Task: estimate the hybrid DFT (HSE06) result for a pair made of a Te substitutional on P and a P vacancy defect in zinc-blende gallium monophosphide (charge +1, spin 1/2, about C1 symmetry, nucleus: P with 4 Ga at 2.35 to 2.38 Å, 2.38 Å from the atom with the most spin) (remark: this charge is never the stable one; the isotropic part lacks core polarization).
Answer: ³¹P HFC A_xx (principal value of smallest magnitude) 71.9 MHz, intermediate-magnitude principal value of the ³¹P hyperfine tensor 75.1 MHz and ³¹P principal hyperfine coupling constant (largest in magnitude) 117 MHz